First-principles data

a-Al2O3 slab with 7.2 surface OH per nm², WCl5 adsorbed on a full inhibitor layer of aniline (bound by aniline + OH* → C6H6N* + H2O; 4.5 per nm²), slab cell with a surface area of 1.11 nm²; r2SCAN+rVV10 (remark: not checked against measurements; one patch of a glass that a learned potential made; the slab has a lower form); molecular ΔE_ads (negative for binding): -0.44 eV
Si(110) slab with one H adsorbed on each Si atom of the top layer, BCl3 adsorbed, slab cell with a surface area of 1.25 nm²; rev-vdW-DF2//r2SCAN+rVV10 (remark: not checked against measurements); molecular ΔE_ads (negative for binding): -0.28 eV